{"formula": "HfZrNbN3", "sg": "I4mm", "xc": "PBEsol", "unit cell dimension a [Å]": 3.164, "unit cell dimension c [Å]": 13.46, "mass density [g cm⁻³]": 9.972, "mean nearest-neighbour distance [Å]": 2.204, "shortest interatomic distance [Å]": 2.159}